Simulation summary

According to HSE06, Mo₂N (space group P-31m) has a calculated VBM–CBM gap of 0.0 eV. As measured, Mo2N (phase not stated) has a band gap of 0 eV (a metal, no gap).

At the SCAN+rVV10 level, CCuNO (space group Cmcm) shows a calculated VBM–CBM gap of 1.6 eV.

At the LDA level, GeS₄Sc₂ (space group R-3m) (at the lattice parameters of Sc₂GeSe₄) shows a calculated VBM–CBM gap of 0.0 eV.

According to B1WC, O₄SeSr (space group I4₁/a) (-2.25% (001) biaxial strain) has a calculated VBM–CBM gap of 5.6 eV.

According to M08-HX, AsNa₂PRb₄ (space group P-6m2) has a calculated VBM–CBM gap of 2.2 eV.

At the PBEsol+D3 level, Au₃Cu₅ (space group Cmmm) (under 3 GPa pressure) shows a calculated VBM–CBM gap of 0.0 eV.

According to HSE06, Zn2GaPN4 (space group I-4) (+3% biaxial strain in the (001) plane, other dimensions held) has a calculated VBM–CBM gap of 3.4 eV.

According to HSE06, Au₂RhRu (space group I-4m2) has a calculated VBM–CBM gap of 0.0 eV.